r²SCAN predicts that Cl4CsIn2Tl [P2/m] has a Cl-site bond length averaged over the 6 nearest neighbours of 3.281 Å.

HSE gives Ba2Sr2AsSbCl2 [P2/m] a Cl-site bond length averaged over the 6 nearest neighbours of 3.421 Å.